Calculated properties

Compound  System  Functional  Remark  IE shift vs. bare film (from bulk E$_v$, avg. of both faces) [eV]
a free-standing (101) film of 5 cation layers cut from tetragonal (P42/nmc) HfO2  indexed on a 3.6 × 3.6 × 5.2 Å cell, with 4 HF taken up on each face per 45 Å² cell  r²SCAN+rVV10  not checked against measurements; the bare film is only metastable; it may have no barrier to the lower form; sensitive to the arrangement of H; only metastable  -1.04
Pca2_1 Hf$_{0.5}$Zr$_{0.5}$O$_2$ (101) slab in vacuum (12 cation layers)  polar axis c, Hf and Zr in alternate planes, with 1 × (OH⁻ added on the positive face and H⁺ added on the negative face) per 37 Å² cell  r²SCAN+rVV10  not checked against measurements; the bare film is only metastable; sensitive to the arrangement of H  -0.54